{"formula": "Mg5PdZn", "sg": "P4/mmm", "xc": "HSE06 hybrid DFT", "incompressibility [GPa]": 50}
{"formula": "Ga2AlAs3", "sg": "C2221", "xc": "PET-OMat-S (machine-learned potential)", "incompressibility [GPa]": 62}
{"formula": "Ba2Sr2Zn4Si3Ge", "sg": "I4mm", "xc": "DFT (PBEsol)", "incompressibility [GPa]": 42}
{"formula": "Ba2MnH7", "sg": "Cm", "xc": "r2SCAN meta-GGA", "incompressibility [GPa]": 41}
{"formula": "Mg4CdO5", "sg": "C2/m", "xc": "DFT (PBEsol)", "incompressibility [GPa]": 154}
{"formula": "Pt2CuAl5", "sg": "Pm", "xc": "DFT (PBEsol)", "incompressibility [GPa]": 132}
{"formula": "BaSrPH", "sg": "P63mc", "xc": "PET-OMat-S+D3(BJ) (machine-learned potential)", "incompressibility [GPa]": 33}
{"formula": "Cu2InBS4", "sg": "I-4", "xc": "r2SCAN meta-GGA", "incompressibility [GPa]": 92}
{"formula": "V3Nb3Pt2", "sg": "R32", "xc": "SevenNet-0 (machine-learned potential)", "incompressibility [GPa]": 201}
{"formula": "BeHgCd2S4", "sg": "R3m", "xc": "DFT (PBEsol)", "incompressibility [GPa]": 64}
{"formula": "SrCa2LaNi", "sg": "P4/mmm", "xc": "DFT (PBEsol)", "incompressibility [GPa]": 29}
{"formula": "Ga4AlP2As3", "sg": "R3m", "xc": "SevenNet-l3i5 (machine-learned potential)", "incompressibility [GPa]": 66}
{"formula": "Ti2Fe3P2", "sg": "R3m", "xc": "PET-OMat-S (machine-learned potential)", "incompressibility [GPa]": 204}
{"formula": "TiSnPtSe6", "sg": "P3m1", "xc": "rVV10", "incompressibility [GPa]": 42}
{"formula": "HfZrTi2N4", "sg": "Pmm2", "xc": "DFT (PBEsol)", "incompressibility [GPa]": 276}
{"formula": "IrPt2Zn", "sg": "P4/mmm", "xc": "DFT (PBEsol)", "incompressibility [GPa]": 265}
{"formula": "Re2S2TeSe", "sg": "Imm2", "xc": "MACE-MPA-0 (machine-learned potential)", "incompressibility [GPa]": 84}
{"formula": "Ag2ZnGeTe4", "sg": "I-42m", "xc": "PET-OMat-S (machine-learned potential)", "incompressibility [GPa]": 39}
{"formula": "ZrTi2Pd3Si3", "sg": "P3m1", "xc": "PET-OMat-S (machine-learned potential)", "incompressibility [GPa]": 142}
{"formula": "Ti2S", "sg": "P-3m1", "xc": "DFT (PBEsol)", "incompressibility [GPa]": 132}
{"formula": "As4Te3SeCl4", "sg": "P1", "xc": "r²SCAN+D3(BJ)", "incompressibility [GPa]": 18}
{"formula": "HfIn2Zn", "sg": "I-4m2", "xc": "HSE06 hybrid DFT", "incompressibility [GPa]": 87}
{"formula": "ordered InAs0.8Sb0.2", "sg": "I-4", "xc": "PET-OMat-S (machine-learned potential)", "incompressibility [GPa]": 46}
{"formula": "Ta6GaSb", "sg": "Pm-3", "xc": "PET-OMat-S (machine-learned potential)", "incompressibility [GPa]": 181}